Nd2Te3 in Pnma by r2SCAN+rVV10 -> rigidity modulus 28.8 GPa, Young modulus 73.6 GPa, Poisson's coefficient ν 0.28, ρ 6.86 g/cc, bulk modulus B 54.6 GPa, universal elastic anisotropy index 0.17; vs measured: density 7 g/cm³ (orthorhombic, 298 K)
La6Au5Sn in Cmmm by r²SCAN -> Im ε_inter at ħω = 0.5 eV 92, Im ε_inter at ħω = 0.75 eV 49, Im ε_inter at ħω = 1 eV 35, Im ε_inter at ħω = 1.25 eV 25, Im ε_inter at ħω = 1.5 eV 22, Im ε_inter at ħω = 2 eV 14
Be4WO7 in F-43m by r²SCAN -> cell volume per atom 9.1 Å³/atom
Tl2Sn2Se3 in C2/m by r2SCAN+rVV10 -> real permittivity ε′ at 633 nm 23, imaginary part of the dielectric function at 633 nm 16
SmMg2Cu9 in P63/mmc by r²SCAN -> Sm 5d contribution to N(E_F) in states per eV per Sm atom 0.92, Cu 3d contribution to N(E_F) in states per eV per Cu atom 0.098
Tl2InTiBr6 in P-1 by r2SCAN+U+rVV10 -> cell volume per atom 32.7 Å³/atom
LaCu3Al5 in Cmcm by r²SCAN -> hyperbolic bandwidth 0.00 eV, average interband ε₂ between 800 and 2500 nm 47
Cs2TcICl5 in I4mm by r2SCAN+rVV10 -> EFG tensor eigenvalue V_zz for Cs -2.04 ×10²¹ V/m², quadrupole asymmetry parameter for cesium 0.57, magnitude of the Cs quadrupole coupling constant 0.169 MHz, highest zero-field quadrupole resonance frequency of the Cs nuclei 0.035 MHz, EFG tensor eigenvalue V_zz for Tc 1.00 ×10²¹ V/m², quadrupole asymmetry parameter for technetium 0.00